Formula, Symmetry, Case, Method, Remark, A_iso(¹⁷⁷Hf) [MHz], ¹⁷⁷Hf anisotropic hyperfine parameter b (A∥ = a + 2b) [MHz]
polar orthorhombic HfO2, #29, "(Al_Hf–Y_Hf) defect complex, charge -1, spin 1/2, about C1 symmetry, nucleus: Hf with 7 O at 2.06 to 2.30 Å, 3.58 Å from the atom with the most spin", DD-PBE0 on HSE06 geometries, this charge is never the stable one; the electron may be partly the host's own; the isotropic part lacks core polarization, -4.71, 0.33